Compound	Case	Theory	Remark	Result
Si(100)-(2×1), with one F on each dimer atom	Cl atom (bonded to Ta; Cl-Ta 2.37 Å; one of 4 alike) of intact adsorbed TaCl5, coverage 0.85 per nm²	r2SCAN ΔSCF on r2SCAN+rVV10 geometries	its lab check passed, but had no case like this	Cl 2p3/2 binding energy (referenced to the vacuum level of the adsorbate-free surface, calibrated to one measured line) 204.73 eV
AlN(101̄0) with one OH adsorbed at each top-layer Al site and one H at each top-layer N site	Cl atom (bonded to Ti; one of 4 alike) of intact adsorbed TiCl4, coverage 1.08 per nm²	PBEsol ΔSCF on r2SCAN+rVV10 geometries	its lab check passed, but had no case like this; the surface is metastable, as it has a lower form	Cl 2p3/2 binding energy (referenced to the vacuum level of the adsorbate-free surface, calibrated to one measured line) 203.00 eV
bare monoclinic HfO2(-111)	Cl atom (in Cl3Ge; bonded to Ge) of reacted GeCl4 (split into Cl3Ge (on Hf and O) and Cl (on Hf)), coverage 0.76 per nm²	HSE06 ΔSCF on r2SCAN+rVV10 geometries	its lab check passed, but had no case like this; other products may be lower	Cl 2p3/2 binding energy (referenced to the vacuum level of the adsorbate-free surface, calibrated to one measured line) 205.71 eV
hydroxylated α-Al2O3(1-102), with 4.1 terminal OH and 4.1 bridging OH per nm²	Cl atom (in ClH2Si; bonded to Si) of reacted SiH2Cl2 (split into ClH2Si (on O) and Cl (on Al)), coverage 0.82 per nm²	PBEsol ΔSCF on r2SCAN+rVV10 geometries	its lab check passed, but had no case like this; other products may be lower	Cl 2p3/2 binding energy (referenced to the vacuum level of the adsorbate-free surface, calibrated to one measured line) 205.87 eV
silylated SiO₂ (α-cristobalite, (101) face) with 2.4 –OSi(CH₃)₃ and 2.4 residual OH per nm²	Cl atom (bonded to Al; one of 2 alike) of intact adsorbed AlMeCl2, coverage 0.61 per nm²	HSE06 ΔSCF on r2SCAN+rVV10 geometries	its lab check passed, but had no case like this; one of several forms of this termination	Cl 2p3/2 binding energy (referenced to the vacuum level of the adsorbate-free surface, calibrated to one measured line) 203.59 eV
OH-terminated m-ZrO₂(1̄11) (4.5 bridging OH nm⁻²)	Cl atom (in CH3AlCl; bonded to Al, and to Zr of the surface) of the adsorbed product of the step O-H* + AlMe2Cl → O-AlMeCl* + CH4, coverage 0.75 per nm²	HSE06 ΔSCF on r2SCAN+rVV10 geometries	its lab check passed, but had no case like this; the product may have lower forms	Cl 2p3/2 binding energy (referenced to the vacuum level of the adsorbate-free surface, calibrated to one measured line) 204.01 eV
bare, unpassivated NiSi(010) (space group No. 62, Pnma setting, b shortest)	Cl atom (bonded to Ge) of intact adsorbed GeCl4, coverage 0.89 per nm²	r2SCAN ΔSCF on r2SCAN+rVV10 geometries	its lab check passed, but had no case like this; the thin slab distorts; the surface is metastable, as it has a lower form; partly dissociated, with a bond stretched by over 18%; at best metastable, as a reacted form is lower; a charge-transfer final state, so the main line may lie higher	Cl 2p3/2 BE (vs. EF, one-point calibration to experiment) 198.67 eV
Ru(0001), with a quarter layer of O in hcp hollows (2×2)	Cl atom (bonded to W, and to 2 Ru of the surface) of intact adsorbed WOCl4, coverage 0.99 per nm²	PBEsol ΔSCF on r2SCAN+rVV10 geometries	its lab check passed, but had no case like this; at best metastable, as a reacted form is lower	Cl 2p3/2 BE (vs. EF, one-point calibration to experiment) 199.05 eV